We ran r²SCAN on an In atom (bonded to 5 O; 3.79 Å from the defect) at an O vacancy (charge +2; the missing O was bonded to 2 In and 1 Ga; nearest metals Ga at 1.7 Å, In at 2.5 Å, In at 2.7 Å, Zn at 3.1 Å and In at 3.4 Å) in amorphous InGaZnO4 with a low mass density of 4.75 g cm⁻³ (remark: not checked against measurements; a learned potential made the glass; without the cell's charged background, about 0.2 eV higher per unit of positive charge; with the core hole its sign may differ) and found that its initial-state contribution to the In 1s binding energy shift from the average over In atoms in the defect-free film is 0.14 eV and its change in the atom's initial-state In 1s binding energy on introducing the defect is 0.28 eV.